Computed values

DFT-PBEsol run on tetragonal lanthanum manganese oxide La4Mn3O12 in I4/m finished: largest atomic moment = 2.18 μB, magnetisation = 0.16 T, lead of parallel spins over the best other order = -32 meV per magnetic atom